DFT results

slab model of the monoclinic ZrO2 (001) surface (P21/c, free-standing, 6 cation layers), 1 added O (peroxo) per side per 27 Å² cell / r²SCAN on r²SCAN+rVV10 geometries (remark: not checked against measurements) / surface energy γ (mean of both faces, relative to the crystal and free O2 at 0 K) 1.64 J/m2 / energy measured from the monoclinic (P21/c) bulk and a reservoir of free O2 at 0 K 457.3 meV per cation / energy to add oxygen from O2 to the adsorbate-free film as peroxide, per added atom (negative if downhill) 0.097 eV / abs(E_vac(top face) − E_vac(bottom face)) 0.01 eV
unsupported (110) nanosheet comprising 4 cationic layers of t-HfO2 (P42/nmc), 3.6 × 3.6 × 5.2 Å cell setting, bare surfaces, lateral lattice parameters relaxed under symmetry constraints, areas from the unrelaxed slab / HSE06 on r²SCAN+rVV10 geometries (remark: not checked against measurements; keeps its phase only while its symmetry is held) / surface energy γ (mean of both faces) 2.02 J/m2 / energy measured from that of the bulk P21/c monoclinic structure 974.2 meV per cation / abs(E_vac(top face) − E_vac(bottom face)) 0.00 eV
a free-standing (111) film of 5 cation layers cut from polar orthorhombic (Pca21) Hf0.5Zr0.5O2, polar axis c, Hf and Zr in alternate planes, with 1 × (NH2⁻ added on the positive face and H⁺ added on the negative face) per 45 Å² cell / LDA on r²SCAN+rVV10 geometries (remark: not checked against measurements) / surface energy γ (mean of both faces, relative to the crystal and free NH3 at 0 K) 1.21 J/m2 / energy measured from the monoclinic (P21/c) bulk and a reservoir of free NH3 at 0 K 384.7 meV per cation / total energy of the corresponding bulk phase relative to the bulk m-phase (P21/c) 43.3 meV per cation / adsorption energy ΔE_ads of NH3 on the bare slab, normalized per pair of surface charges added (negative if stabilizing) -2.182 eV
a free-standing (001) film of 6 cation layers cut from anatase (I41/amd) TiO2, 2×2 cell, with 8 H2O taken up on each face per 57 Å² cell / r²SCAN+rVV10 (remark: this method missed its lab check) / surface energy γ (mean of both faces, relative to the crystal and free H2O at 0 K) -0.95 J/m2 / E_ads per H2O on the clean slab (negative if exothermic) -1.026 eV